| Formula | Space group | System | Theory | Remark | p-orbital spin population in the atom's PAW sphere [electrons] |
|---|---|---|---|---|---|
| alpha-quartz SiO2 | P3221 | C on O's site next to Ge on Si's site, charge -1, spin 1/2, about C1 symmetry, nucleus: O with 2 Si at 1.59 to 1.63 Å, 2.76 Å from the atom with the most spin | hybrid DFT (HSE06) | - | 0.004 |
| o-hafnium oxide | Pca2$_{1}$, no. 29 | Si$_{Hf}$ center, charge +1, spin 1/2, about C1 symmetry, nucleus: O with 3 Hf at 2.00 to 2.22 Å, 2.84 Å from the atom with the most spin | hybrid DFT (HSE06) | the electron may be partly the host's own | 0.023 |
| zircon-type hafnium silicate | - | H$_{i}$–Va$_{O}$ pair, charge 0, spin 1/2, about Cs symmetry, nucleus: O with 1 Si at 1.62 Å and 2 Hf at 2.10 to 2.25 Å, 5.74 Å from the atom with the most spin | hybrid DFT (HSE06) | this charge is never the stable one | 0.003 |
| HZO (HfZrO$_{4}$) | Pc, no. 7 | Cu$_{Hf}$ center, polar orthorhombic phase, Hf and Zr in alternate (001) planes, charge -1, spin 1, about C1 symmetry, nucleus: O with 1 Cu at 2.01 Å, 1 Hf at 2.04 Å and 1 Zr at 2.16 Å, 2.01 Å from the atom with the most spin, mean of 2 alike | hybrid DFT (HSE06) | - | 0.141 |